1. AlNb<sub>3</sub> (Pm-3n), unsupported 1.01-nm-thick nanosheet with (110) faces, made, 11 atomic layers thick, Nb surface and Al subsurface layers on each side, 0.92 Å apart before relaxation: PBEsol + non-self-consistent spin-orbit coupling on rescaled r²SCAN geometries (remark: functionals differ widely on its moments) DOS at E<sub>F</sub> 1.45 states/(eV atom)
2. antipolar orthorhombic (Pbca) ZrO2 with Y on 3.12% of the cation sites and H on 1.56% of the anion sites, stress-free, one quasi-random Zr31YO63H cell: DFT (PBEsol) (remark: not checked against measurements) minimum pseudocubic lattice parameter 5.029 Å, second-longest pseudocubic lattice parameter 5.081 Å, long-axis lattice parameter of the pseudocubic cell 5.251 Å
3. baddeleyite (ZrO<sub>2</sub>), Ge<sub>Zr</sub>-V<sub>O</sub>, charge +1, spin 1/2, on the O site with 3 Zr at a mean 2.09 Å, about C1 symmetry, nucleus: O with 1 Ge at 1.87 Å and 3 Zr at 2.19 to 2.34 Å, 1.87 Å from the atom with the most spin: DD-PBE0 on HSE06 geometries (remark: this charge is never the stable one) isotropic hyperfine parameter a for ¹⁷O -12.0 MHz, uniaxial hyperfine constant b of the oxygen-17 nucleus (A∥ = a + 2b) -4.27 MHz, ¹⁷O quadrupolar coupling constant C<sub>Q</sub> -4.05 MHz, Voronoi atomic spin population ρ 0.024 electrons
4. pristine Ru(0001) slab, band of the Ru-O stretch of O bonded to Mo and Ru (mixed with the Mo-Cl stretch of Cl bonded to Mo; the higher in wavenumber of 2 such; one mode per cell) at the reacting site before the step MoO2Cl* → MoO2* + Cl* (earlier: MoO2Cl2 dissociates at its bond to Cl), 1.0 nm² per periodic cell: rev-vdW-DF2 (remark: such values missed their lab check in r2SCAN+rVV10) harmonic normal-mode frequency 418 cm^-1
5. rock-salt MgO supercell with 4 of its 16 Mg atoms replaced by Cd, SG P1, 1 SQS cell, unstressed, pc axes a ≤ b ≤ c: r²SCAN+rVV10 (remark: not checked against measurements) lattice constant a 4.340 Å, b 4.340 Å, unit cell parameter c 4.350 Å, V<sub>cell</sub>/Z 20.48 Å³, largest departure of a unit-cell angle from 90° 0.4 °
6. β-Si<sub>3</sub>N<sub>4</sub>(0001) (NH<sub>2</sub>: 6.0 nm⁻², NH: 6.0 nm⁻²), band of the N-H stretch of weakly hydrogen-bonded NH bonded to two Si (2 modes per cell) at the reacting site before the step N-H* + B2H6 → N-B2H5* + H2, 1.5 nm² per periodic cell: DFT (PBEsol) bond length averaged over the stretching bonds 1.040 Å
7. Si, Bi<sub>Si</sub>-Pt<sub>Si</sub>, charge 0, spin 1/2, about Cs symmetry, nucleus: Si with 4 Si at 2.34 to 2.36 Å, 3.61 Å from the atom with the most spin, mean of 2 alike: r²SCAN on HSE06 geometries (remark: the ground state is unsure; the isotropic part lacks core polarization) isotropic ²⁹Si hyperfine parameter A<sub>iso</sub> -15.9 MHz, anisotropic HF interaction constant b for ²⁹Si (defined by A∥ = a + 2b) -2.41 MHz
8. pristine Mo(110) slab, band of the C-H stretch of CH3 bonded to In and Mo (the higher in wavenumber of 2 such; one mode per cell) at the reacting site after the step InMe3 → InMe2* + Me*, 1.1 nm² per periodic cell: DFT (PBEsol) (remark: such values missed their lab check in r2SCAN+rVV10; the product may have lower forms) harmonic normal-mode frequency 2965 cm^-1
9. reaction Pt(CH3)3(Cp)* + O* → Pt(CH2)(CH3)2(Cp)* + OH* on Pt(111): rev-vdW-DF2 (remark: this method puts whole depositions too far uphill; an adsorbate's ring lies on the surface, and has nearly left its metal) energy of reaction with all species adsorbed separately -1.60 eV
10. hydroxylated monoclinic HfO<sub>2</sub>(-111) surface with terminal and bridging OH densities of 2.3 and 2.3 nm⁻², respectively, reaction O-H* + MoCl5 → O-MoCl4* + HCl (first ligand exchange), in-plane supercell area 1.31 nm²: RPBE//r²SCAN+rVV10 (remark: not checked against measurements; other bonds change too) reactant adsorption energy (negative if bound) -0.89 eV
11. bare W(110), surface W atom (bonded to 10 W, and to B and Cl of the adsorbate; level with the adsorbate-free surface's top heavy atom; one of 2 alike) beside the adsorbed product of the step BCl3 → BCl2* + Cl*, coverage 0.88 per nm²: PBEsol ΔSCF on r²SCAN+rVV10 geometries (remark: its lab check passed, but had no case like this; the product may have lower forms) BE(W 4f7/2) relative to the Fermi edge with single-line experimental calibration 31.28 eV, ΔBE(W 4f7/2) vs. the substrate peak -0.11 eV
12. bilayer of GaSe-type GaInS2 (S-In-Ga-S from the bottom) on PtSe2 sliding from AbC AccA to AbC BaaB stacking, stacking written from the bottom layer up, anion sites capitalized, lattice mismatch fully accommodated by strain: rev-vdW-DF2 (remark: not checked against measurements) lattice constant a 3.723 Å, change in the electrostatic potential jump, upper minus lower vacuum -79.6 mV, switchable out-of-plane polarization P_2D (half the absolute change in dipole per area) 0.352 pC/m
13. α-cristobalite SiO2(101) with 4.9 single silanols per nm², Se atom (in C5H14OSbSeSi; bonded to Si and Sb) of the adsorbed product of the step O-Sb(OEt)2* + Se(SiMe3)2 → O-Sb(OEt)(Se(SiMe3))* + SiMe3(OEt) (earlier: Sb(OEt)3 binds at O-H and loses OEt as EtOH), coverage 0.61 per nm²: r²SCAN+rVV10 (remark: the product may have lower forms) length of the Se–Si bond 2.31 Å, length of the Se–Sb bond 2.54 Å, height along the surface normal, measured from the adsorbate-free slab's topmost heavy atom 2.6 Å
14. an NbOI2-type monolayer of TaOClI (Cl above, I below), relaxed from a polar start: HSE06 on r²SCAN+rVV10 geometries (remark: not checked against measurements; it has no polar well) valence band maximum relative to the vacuum above (at X) -6.489 eV, Y-valley conduction band edge E<sub>c</sub> relative to the vacuum level on the upper side -4.700 eV
15. amorphous Ta<sub>2</sub>O<sub>5</sub> surface with an OH density of 4.7 nm⁻², reaction O-Hf(NMe2)3* + H2O → O-Hf(NMe2)2(OH)* + HNMe2 (co-reactant's ligand exchange; following O-H* + Hf(NMe2)4 → O-Hf(NMe2)3* + HNMe2; the grafted Hf is bonded to one O and one OH of the surface), in-plane supercell area 1.27 nm²: r²SCAN+rVV10 (remark: not checked against measurements; one patch of a glass that a learned potential made; other bonds change too; the starting surface has a lower form) E<sub>rxn</sub> (separated products vs. separated reactants) -1.31 eV, energy of reaction from isolated reactants to adsorbed products, before any product desorbs -1.80 eV, product desorption energy 0.49 eV
16. amorphous GaZnO_x (Ga/Zn = 2/1), Ga atom (bonded to 4 O; 3.22 Å from the defect) at interstitial H (charge -1; as H on metal; nearest metals Ga at 1.6 Å, Zn at 1.8 Å, Ga at 3.0 Å, Ga at 3.1 Å and Ga at 3.2 Å): HSE06 on r²SCAN geometries (remark: such values missed their lab check; a learned potential made the glass; usually not the lowest form at this charge; includes a lasting rearrangement of the glass) ⁷¹Ga NMR quadrupolar coupling parameter C_Q 16.4 MHz
17. 4H-SiC, complex of S replacing C and vanadium replacing Si, 4H polytype, charge 0, spin 3/2, on the quasi-cubic site of C and the quasi-cubic site of Si, about Cs symmetry, nucleus: Si with 4 C at 1.82 to 1.91 Å, 3.14 Å from the atom with the most spin, mean of 2 alike: HSE06 hybrid DFT Voronoi atomic spin population ρ 0.022 electrons, net s-electron spin within the atom's projector augmented-wave sphere 0.009 electrons, p-orbital spin population in the atom's PAW sphere 0.007 electrons
18. anatase (TiO<sub>2</sub>), Y<sub>Ti</sub>, spin state with total moment 1 μB for defect charge 0 and 0 μB for defect charge -1: r2SCAN meta-GGA (remark: the same atoms are lower as another defect; this method missed its lab check) ε(0/1−) − E<sub>v</sub> 0.26 eV, E<sub>c</sub> − ε(0/1−) 2.26 eV
19. In-Ga-Zn oxide (amorphous, 3:1:2 metal atomic ratio), O atom (bonded to 2 In and 2 Zn; 3.68 Å from the defect) at interstitial H (charge -1; as a hydroxyl; nearest metals Ga at 2.3 Å, Zn at 2.5 Å, In at 2.6 Å, In at 2.8 Å and Zn at 2.8 Å): r2SCAN meta-GGA (remark: not checked against measurements; a learned potential made the glass; it may ionize in a larger cell; metals trap two of the electrons, and in HSE06 such forms are almost never as stable as charge +1; without the cell's charged background, about 0.2 eV higher per unit of positive charge; with the core hole its sign may differ) initial-state contribution to the O 1s binding energy shift from the average over O atoms in the defect-free film 0.06 eV, initial-state O 1s core-level binding energy shift relative to the same atom in the defect-free structure -0.27 eV
20. amorphous InZnO_x (In/Zn = 1/5), O atom (bonded to 4 Zn; 2.90 Å from the defect) at interstitial H (charge -1; as H on metal; nearest metals Zn at 1.6 Å, Zn at 1.9 Å, Zn at 2.1 Å, Zn at 3.0 Å and Zn at 3.1 Å): HSE06 on r²SCAN geometries (remark: such values missed their lab check; a learned potential made the glass; usually not the lowest form at this charge) C_Q (e²qQ/h) of ¹⁷O -1.92 MHz
21. In-Ga-Zn oxide (amorphous, 1:3:6 metal atomic ratio), Zn atom (bonded to 4 O; 3.30 Å from the defect) at an O vacancy with one H 3.6 Å away (charge -1; as H on metal; the missing O was bonded to 4 Zn; the metals nearest to the vacant site are Zn at 1.6 Å, In at 1.6 Å, Zn at 1.9 Å, Zn at 3.3 Å and Zn at 3.5 Å): r2SCAN meta-GGA (remark: such values missed their lab check; a learned potential made the glass; metals trap two of the electrons, and in HSE06 such forms are almost never as stable as charge +1) zinc-67 quadrupolar coupling C_Q -14.8 MHz, quadrupolar asymmetry parameter η<sub>Q</sub> 0.66
22. interstitial H near the interface of nitrided SiO2 on 4H-SiC(11-20), 1.4 Å into the amorphous SiO2 from interface 1, bonded to 1 N at charge +1, bonded to 1 Si at charge -1: TASK (remark: one site in one model; its depth differs with its charge; the same calculation in HSE06 missed its lab check) E<sub>t</sub> − E<sub>v</sub> (+1/-1), 4H-SiC 2.30 eV
23. amorphous Al2O3 on amorphous In3GaZn2O8, O atom (bonded to 1 H at 0.97 Å, 1 Al at 2.08 Å, 1 Zn at 2.08 Å and 1 Ga at 2.12 Å; bonded to the added H; 0.6 Å into the amorphous In3GaZn2O8 from the interface) at Ti on In's site with added H (charge +2; 1.9 Å into the amorphous In3GaZn2O8 from the interface) in a stack: HSE06 hybrid DFT (remark: one small model of the interface) ground-state intrinsic atomic orbital (IAO) charge on the oxygen atom -0.84 e
24. amorphous In-Ga-Zn oxide (In:Ga:Zn = 1:1:2), Ga atom (bonded to 4 O; 3.76 Å from the defect) at interstitial H (charge -1; as a hydroxyl; nearest metals Zn at 2.4 Å, Zn at 2.5 Å, Zn at 2.5 Å, Ga at 2.5 Å and Zn at 2.9 Å): LAK on r²SCAN geometries (remark: such values missed their lab check; a learned potential made the glass; it may ionize in a larger cell; metals trap two of the electrons, and in HSE06 such forms are almost never as stable as charge +1) ⁷¹Ga NMR quadrupolar coupling parameter C_Q -10.2 MHz
25. wurtzite AlN (P63mc), Ga on Al's site next to Zr on Al's site, charge 0, spin 1/2, about Cs symmetry, nucleus: N with 3 Al at 1.85 to 1.87 Å and 1 Zr at 2.14 Å, 2.14 Å from the atom with the most spin: HSE06 hybrid DFT ¹⁴N principal hyperfine coupling constant (smallest in magnitude) -2.21 MHz, ¹⁴N principal hyperfine coupling constant (middle by magnitude) -2.41 MHz, ¹⁴N hyperfine A-tensor eigenvalue with the largest absolute value 3.60 MHz, core-polarization correction to the ¹⁴N Fermi-contact hyperfine coupling -1.00 MHz
26. Pca2_1 ZrO<sub>2</sub> (001) slab in vacuum (6 cation layers), P ∥ c, 1×2 supercell of area 53 Å², 2 OH⁻/H⁺ adsorbate pairs on the +/− polar faces, 1 Zn on Zr sites plus 1 V_O, dopants in the first cation layer at the − face: PBEsol on r²SCAN+rVV10 geometries (remark: not checked against measurements) ΔE<sub>sol</sub> for host + wurtzite ZnO → doped host + monoclinic ZrO<sub>2</sub> -0.128 eV per Zn
27. Sc on one top-plane Si site of the Si-terminated MnP-type RhSi(011) surface, axes chosen so that b < a < c: r²SCAN+rVV10 on rescaled rev-vdW-DF2 geometries (remark: the same calculation in rev-vdW-DF2 missed its lab check on pure metals) reaction energy ΔE for host + Sc(s) → Sc-substituted host + Si(s) -0.42 eV, impurity segregation energy, E(this site) − E(same site type 4.2 Å deep) -1.50 eV
28. pristine Rh(111) slab, band of the antisymmetric deformation of CH3 bonded to O (2 modes per cell) at the reacting site before the step OMe* + H* → MeOH (earlier: MeOH dissociates at a bond to H), 1.0 nm² per periodic cell: r²SCAN+rVV10 (remark: such values missed their lab check in r2SCAN+rVV10) mean harmonic wavenumber weighted by IR intensity 1463 cm^-1, harmonic vibrational frequency upon H-to-D isotopic substitution 1057 cm^-1
29. Si<sub>0.5</sub>Ge<sub>0.5</sub>(001)/SiO<sub>2</sub> heterostructure with the Si<sub>0.5</sub>Ge<sub>0.5</sub> epitaxially strained to Si, O vacancy (charge 0; 0.4 Å into the Si0.5Ge0.5 from the interface; nearest its centre are Si at 1.4 Å, Si at 1.4 Å and O at 2.5 Å) in a stack: PBEsol on HSE06 geometries (remark: atoms' shifts narrowly missed their lab check; one small model of the interface; the alloy is an ordered stand-in) initial-state O 1s BE with the defect minus that without it, for one atom 3.3 Å from the defect center 0.06 eV, initial-state Ge 2p BE with the defect minus that without it, for one atom 3.3 Å from the defect center 0.03 eV, initial-state Ge 2p BE with the defect minus that without it, for one atom 3.7 Å from the defect center -0.03 eV, initial-state Si 2p BE with the defect minus that without it, for one atom 3.8 Å from the defect center -0.01 eV, initial-state Si 2p BE with the defect minus that without it, for one atom 3.9 Å from the defect center -0.05 eV, defect-induced Si 2p XPS binding energy shift in the initial-state approximation for the one atom of the lower-valued of 2 types located 4.1 Å from the center of the defect -0.01 eV
30. MgO, B<sub>Mg</sub>-B<sub>Mg</sub>, charge +2, atom: O with 1 B at 1.38 Å and 3 Mg at 2.07 to 2.15 Å, 1.4 Å from the defect: PBEsol ΔSCF on r²SCAN geometries (remark: such values missed their lab check) O 1s core-level binding energy shift from the defect-free crystal 2.12 eV
31. isolated silver adatom on the (100) surface of copper subjected to 3% tensile biaxial strain: transition-state theory on PBEsol with r²SCAN+rVV10's prefactor (remark: not checked against measurements; the prefactor is assumed, and may be tenfold off) adatom-surface atom exchange rate per path at 25 °C 0.044 s⁻¹, adatom-surface atom exchange rate per path at 100 °C 25 s⁻¹, adatom-surface atom exchange rate per path at 250 °C 36000 s⁻¹, adatom-surface atom exchange rate per path at 400 °C 2e+06 s⁻¹
32. layer of (001)-oriented m-HfO<sub>2</sub> with an amorphous SiO<sub>2</sub> underlayer, O atom (bonded to 4 Hf at 2.08 to 2.22 Å; 2.6 Å from the defect's centre; 2.4 Å into the monoclinic HfO2 from the interface) at an O vacancy (charge -2; 3.4 Å into the monoclinic HfO2 from the interface) in a stack: r²SCAN ΔSCF on HSE06 geometries (remark: atoms' shifts narrowly missed their lab check; one small model of the interface) O 1s core-electron binding energy (CEBE) minus its mean inside the monoclinic HfO<sub>2</sub> without the defect -0.05 eV